First-principles data

A surface Ti atom (bonded to 5 O, and to Cl of the adsorbate; 1.5 Å below the adsorbate-free surface's top heavy atom) beside the adsorbed product of the step O-H* + TiCl4 → O-TiCl3* + HCl on surface-hydroxylated anatase TiO2(001) (4.7 OH_t/nm²) (coverage 0.78 per nm²) was studied in r2SCAN+rVV10 (remark: the real surface's full reconstruction is left out; the product may have lower forms), where its d_min(Ti–O) equals 1.81 Å, its largest bond length d(Ti–O) equals 2.06 Å and its surface–adsorbate Ti–Cl bond length equals 2.45 Å.